{"compound": "VAs (0 1 0) surface", "space_group": "P6₃/mmc", "method": "r²SCAN+rVV10", "surface energy σ [J m-2]": 1.57}
{"compound": "Hf₄YN₅", "space_group": "I4/m", "method": "r²SCAN", "average volume per atom [Å^3/atom]": 12.1}
{"compound": "AgScO2", "space_group": "P63/mmc", "method": "r²SCAN+rVV10", "E_f [eV/atom]": -2.53}
{"compound": "ZnCu₂SiTe₂Se₂", "space_group": "C2", "system": "Bi incorporated on the Si sublattice (Bi_Si)", "method": "r²SCAN, against HSE06's band edges", "E_A − E_V [eV]": 0.79, "depth ΔE of the deepest defect level from the closer of E_c and E_v [eV]": 0.56, "defect PL peak position [eV]": 0.71, "classical capture barrier [eV]": 1.59}
{"compound": "Ti₃Bi₄O₁₂", "space_group": "Cc", "method": "r²SCAN", "E_f [eV/atom]": -2.29}
{"compound": "BiIn₂Te", "space_group": "P4/mmm", "method": "r²SCAN+rVV10", "E_f [eV/atom]": -0.21}
{"compound": "SnCu₂Te₂S", "space_group": "Cmc2₁", "method": "HSE06+D3", "calculated VBM–CBM gap [eV]": 0.62}
{"compound": "UK₂OS₃ (1 0 0) surface", "space_group": "Pnma", "method": "r²SCAN", "surface energy σ [J m-2]": 0.34}